crystal, space group, case, method, remark, result
TiTaO4, Cmc21, -, r2SCAN, -, formation energy per atom -3.00 eV atom⁻¹
WCo3Si4, R3, -, PET-OMat-S (machine-learned potential), without LO-TO splitting, highest Γ-point phonon frequency 438 cm^-1
Ga4Al4P5As3, "Pmm2, #25", pressurized to 2 GPa, PBEsol, -, strong-absorption edge at α = 10 × 10⁴ cm⁻¹ 2.602 eV; R(589 nm) 33.81 %; n(589 nm) 3.777; Im(ñ) at 589 nm 0.093; n(193 nm) 1.250; Im(ñ) at 193 nm 2.850
Rb2AuRhF6, "Fm-3m, #225", -, M08-SO, -, calculated bandgap 6.23 eV
K2TlPO4, "Imm2, #44", +1.5% equibiaxial strain in (001), HLE17, -, conduction-band effective mass 1.06 m_0
BaAlGeH, "P3m1, #156", "under uniaxial strain of +1.5% in the [0001] direction, other dimensions fixed", LDA, -, calculated bandgap 0.67 eV
Ca2Cu2ZnO2S2, I4/mmm, "+3% biaxial strain in the (100) plane, other dimensions held", r2SCAN, -, conduction-band effective mass 0.23 m_0
HgBi2, "P-3m1, #164", -, vdW-DF2, -, density of states within about 0.2 eV of the Fermi energy 0.245 states/eV per atom; ⟨v_F⟩ 5.878 10⁵ m/s